Simulation summary

When Se5S (P2/c) is calculated with r²SCAN+rVV10, the E<sub>f</sub> is 0.04 eV per atom. When tetragonal In<sub>4</sub>SnTe<sub>4</sub> (I-4) (temperature: 300) is calculated with r²SCAN+rVV10, the lattice thermal conductivity along the c axis at 300 K (BTE, r2SCAN) is 2.32 W m-1 K-1. We ran DFT (r2SCAN) on hexagonal Hf<sub>2</sub>TiTaAl<sub>3</sub> (P6mm) and found that its E<sub>f</sub> is -0.45 eV per atom. We ran DFT (r2SCAN) on cubic MgTiRuSn (F-43m) and found that its calculated density is 7.36 g/cc and its E<sub>coh</sub> per atom is 4.33 eV per atom. We ran DFT (r2SCAN) on a monoclinic YSc<sub>2</sub>Zr<sub>2</sub>N<sub>5</sub>(010) slab (C2/m) and found that its E<sub>surf</sub> is 1.37 J m⁻². When LiGa2SnSb (R3m) is calculated with r²SCAN+rVV10, the incompressibility is 51 GPa. We ran at 2090 nm, r²SCAN carried to HSE06's gap by Miller's rule on LiGaGeSe4 (I-4) (wavelength: 2090) and found that its max. d<sub>eff</sub> (phase-matched, λ = 2090 nm) is 32.25 pm/V, its phase-matched second-harmonic figure of merit d_eff²/n³ at a fundamental wavelength of 2090 nm is 73.39 pm²/V², its d<sub>powder</sub>(2090 nm) is 29.76 pm/V and its d<sub>max</sub> at 2090 nm for E(2ω) ∥ E(ω) is 40.66 pm/V. When a hexagonal BaAlGe(10-12) slab (P6<sub>3</sub>/mmc) is calculated with DFT (r2SCAN), the electron work function is 3.12 eV. When rhombohedral Mg<sub>2</sub>Cu<sub>3</sub>Al (R-3m) is calculated with DFT (r2SCAN), the E<sub>f</sub> is -0.23 eV per atom. In the lab, ZrO2 (P42/nmc) shows a Young's modulus of 200 GPa (TZP ceramic). In the lab, ZrO2 (monoclinic, P21/c) shows a shear modulus of 97 GPa (polycrystal, extrapolated to zero porosity). We ran DFT (r2SCAN) on tetragonal ZrO<sub>2</sub> (zirconia) (P4<sub>2</sub>/nmc) and found that its shear modulus G is 71 GPa and its elastic modulus (E) is 188 GPa. When BaMg2Ga2N4 (Cm) is calculated with G₀W₀@r²SCAN (with r²SCAN's spin-orbit coupling added), the calculated lowest direct energy gap at the G0W0 level including spin–orbit interaction is 3.45 eV and the calculated minimum direct gap minus fundamental gap from G0W0 with spin-orbit coupling is 0.00 eV. We ran DFT (r2SCAN) on a cubic Ba<sub>2</sub>ZrNbO<sub>6</sub>(210) slab (Fm-3m) and found that its electron work function is 1.62 eV.